First-principles data

r2SCAN meta-GGA predicts that an In atom (neighbours O at 2.09, 2.13, 2.21, 2.22 and 2.40 Å; H at 2.00 Å; nearest metal In at 3.35 Å; 2.0 Å from the defect) at interstitial H (charge -1; as H on metal; nearest metals In at 2.0 Å, In at 2.0 Å, In at 2.6 Å, In at 2.8 Å and In at 3.4 Å) in In2O3 (amorphous) (remark: such values missed their lab check, which had only other elements; a learned potential made the glass; usually not the lowest form at this charge) has a quadrupole coupling C_Q of ¹¹⁵In of 241 MHz and a field-gradient asymmetry η of 0.43.
LAK on r2SCAN geometries predicts that an In atom (neighbours O at 2.05, 2.11, 2.15, 2.17 and 2.21 Å; nearest metal Zn at 2.99 Å; 2.37 Å from the defect) at an O vacancy (charge +2; the missing O was bonded to 3 In and 2 Zn; nearest metals Zn at 2.2 Å, In at 2.4 Å, In at 2.4 Å, Zn at 2.4 Å and In at 2.6 Å) in a-InZnO (In:Zn = 1:2) (remark: such values missed their lab check, which had only other elements; a learned potential made the glass; the sign means little, as η is near 1) has a quadrupole coupling C_Q of ¹¹⁵In of 227 MHz and a field-gradient asymmetry η of 0.97.
r2SCAN meta-GGA predicts that an In atom (bonded to 6 O; 3.72 Å from the defect) at an O vacancy holding one H (charge +1; as H on metal; the missing O was bonded to 3 In; nearest metals In at 2.1 Å, In at 2.1 Å, In at 2.1 Å, Ga at 3.5 Å and In at 3.8 Å) in amorphous 3:1:1 indium-gallium-zinc oxide (remark: such values missed their lab check, which had only other elements; a learned potential made the glass) has a quadrupole coupling C_Q of ¹¹⁵In of 215 MHz and a field-gradient asymmetry η of 0.70.
HSE06 on r2SCAN geometries gives an In atom (bonded to 5 O; to 6 O without the defect; 2.46 Å from the defect) at an O vacancy holding one H (charge -1; as H on metal; the missing O was bonded to 2 In and 2 Zn; nearest metals In at 2.0 Å, Zn at 2.0 Å, In at 2.5 Å, Zn at 2.8 Å and Ga at 3.6 Å) in InGaZnO4 (amorphous) (remark: such values missed their lab check, which had only other elements; a learned potential made the glass; it may ionize in a larger cell; metals trap two of the electrons, and in HSE06 such forms are almost never as stable as charge +1; the sign means little, as η is near 1) a quadrupole coupling C_Q of ¹¹⁵In of 257 MHz.
r2SCAN with semicore states gives an In atom (bonded to 5 O at 2.03 to 2.22 Å) in amorphous 4:2:3 indium-gallium-zinc oxide (quenched, defect-free, sample ID 6) (remark: such values missed their lab check, which had only other elements; a learned potential made the glass) a quadrupole coupling C_Q of ¹¹⁵In of 218 MHz.
LAK on r2SCAN geometries gives an In atom (bonded to 6 O at 2.05 to 2.31 Å) in amorphous In-Ga-Zn oxide (In:Ga:Zn = 2:1:1) (defect-free, quenched sample 7) (remark: such values missed their lab check, which had only other elements; a learned potential made the glass) a quadrupole coupling C_Q of ¹¹⁵In of -292 MHz.
HSE06 on r2SCAN geometries gives an In atom (bonded to 5 O; 2.53 Å from the defect) at an O vacancy holding one H (charge -1; as H on metal; the missing O was bonded to 3 In and 1 Zn; nearest metals Zn at 1.8 Å, In at 1.8 Å, In at 2.2 Å, Zn at 2.9 Å and In at 3.2 Å) in a-InZnO (In:Zn = 2:1) (remark: such values missed their lab check, which had only other elements; a learned potential made the glass; it may ionize in a larger cell; metals trap two of the electrons, and in HSE06 such forms are almost never as stable as charge +1; the sign means little, as η is near 1) a quadrupole coupling C_Q of ¹¹⁵In of 77 MHz.
r2SCAN meta-GGA predicts that an In atom (bonded to 6 O; 2.63 Å from the defect) at interstitial H (charge +1; as a hydroxyl; nearest metals Ga at 2.4 Å, Ga at 2.5 Å, In at 2.5 Å, In at 2.6 Å and Ga at 3.1 Å) in a-InGaO (In:Ga = 1:1) (remark: such values missed their lab check, which had only other elements; a learned potential made the glass) has a quadrupole coupling C_Q of ¹¹⁵In of -248 MHz and a field-gradient asymmetry η of 0.56.
LAK on r2SCAN geometries predicts that an In atom (bonded to 5 O and 1 H; to 6 O without the defect; 1.98 Å from the defect) at an O vacancy holding two H (charge 0; as two H on metals; the missing O was bonded to 4 In; nearest metals In at 2.1 Å, In at 2.1 Å, In at 2.3 Å, In at 2.5 Å and In at 3.5 Å) in a-InZnO (In:Zn = 1:1) (remark: such values missed their lab check, which had only other elements; a learned potential made the glass; includes a lasting rearrangement of the glass) has a quadrupole coupling C_Q of ¹¹⁵In of -174 MHz.
r2SCAN meta-GGA gives an In atom (bonded to 4 O and 2 H; to 5 O without the defect; 1.91 Å from the defect) at an O vacancy holding two H (charge 0; as two H on metals; the missing O was bonded to 3 In; nearest metals In at 1.9 Å, In at 2.1 Å, In at 2.1 Å, In at 3.7 Å and In at 3.7 Å) in a-InGaO (In:Ga = 3:1) (remark: such values missed their lab check, which had only other elements; a learned potential made the glass) a quadrupole coupling C_Q of ¹¹⁵In of -276 MHz and a field-gradient asymmetry η of 0.84.
r2SCAN meta-GGA predicts that an In atom (neighbours O at 2.08, 2.10, 2.12 and 2.12 Å; H at 1.82 Å; nearest metal In at 3.08 Å; 1.82 Å from the defect) at interstitial H (charge -1; as H on metal; nearest metals In at 1.8 Å, In at 1.9 Å, Zn at 2.2 Å, Zn at 2.9 Å and Zn at 3.2 Å) in amorphous In-Ga-Zn oxide (In:Ga:Zn = 1:1:2) (remark: such values missed their lab check, which had only other elements; a learned potential made the glass; usually not the lowest form at this charge; includes a lasting rearrangement of the glass; the sign means little, as η is near 1) has a quadrupole coupling C_Q of ¹¹⁵In of 126 MHz and a field-gradient asymmetry η of 0.90.
HSE06 on r2SCAN geometries gives an In atom (bonded to 6 O; 3.64 Å from the defect) at an O vacancy (charge +2; the missing O was bonded to 2 In and 2 Ga; nearest metals Ga at 2.2 Å, In at 2.6 Å, In at 2.7 Å, Ga at 2.7 Å and Ga at 3.4 Å) in a-InGaO (In:Ga = 2:1) (remark: such values missed their lab check, which had only other elements; a learned potential made the glass) a quadrupole coupling C_Q of ¹¹⁵In of -222 MHz.
HSE06 on r2SCAN geometries predicts that an In atom (bonded to 5 O; 3.59 Å from the defect) at an O vacancy holding one H (charge +1; as H on metal; the missing O was bonded to 1 In, 1 Ga and 1 Zn; nearest metals Ga at 1.8 Å, Zn at 1.9 Å, In at 2.2 Å, In at 3.5 Å and Ga at 3.5 Å) in amorphous 2:1:2 indium-gallium-zinc oxide (remark: such values missed their lab check, which had only other elements; a learned potential made the glass) has a quadrupole coupling C_Q of ¹¹⁵In of -171 MHz.
HSE06 on r2SCAN geometries predicts that an In atom (with a share of the trapped electrons; neighbours O at 2.12, 2.14, 2.17 and 2.22 Å; nearest metal Ga at 2.75 Å; 3.86 Å from the defect) at interstitial H (charge -1; as a hydroxyl; nearest metals Ga at 2.5 Å, Ga at 2.7 Å, In at 2.8 Å, In at 3.0 Å and Ga at 3.2 Å) in amorphous In-Ga-Zn oxide (In:Ga:Zn = 2:3:1) (remark: such values missed their lab check, which had only other elements; a learned potential made the glass; it may ionize in a larger cell; metals trap two of the electrons, and in HSE06 such forms are almost never as stable as charge +1; the sign means little, as η is near 1) has a quadrupole coupling C_Q of ¹¹⁵In of 230 MHz and a field-gradient asymmetry η of 0.94.
r2SCAN meta-GGA predicts that an In atom (bonded to 5 O at 2.07 to 2.27 Å) in amorphous 10:1:1 indium-gallium-zinc oxide (quenched, defect-free, sample ID 3) (remark: such values missed their lab check, which had only other elements; a learned potential made the glass; the sign means little, as η is near 1) has a quadrupole coupling C_Q of ¹¹⁵In of -282 MHz and a field-gradient asymmetry η of 0.96.
HSE06 on r2SCAN geometries gives an In atom (bonded to 4 O; to 5 O without the defect; 2.82 Å from the defect) at an O vacancy (charge 0; the missing O was bonded to 1 In, 1 Ga and 2 Zn; nearest metals Ga at 1.7 Å, Zn at 1.7 Å, Zn at 1.9 Å, In at 2.8 Å and Ga at 3.5 Å) in amorphous 1:3:6 indium-gallium-zinc oxide (remark: such values missed their lab check, which had only other elements; a learned potential made the glass) a quadrupole coupling C_Q of ¹¹⁵In of 305 MHz.